DFT results

- trigonal Mn<sub>2</sub>Fe<sub>7</sub> [P-3m1]: r²SCAN number of electrons in occupied 3d states per Mn atom 5.7, centroid of the occupied Mn 3d PDOS (E<sub>F</sub> = 0) -2.12 eV, number of electrons in occupied 3d states per Fe atom 6.7, centroid of the occupied Fe 3d PDOS (E<sub>F</sub> = 0) -2.37 eV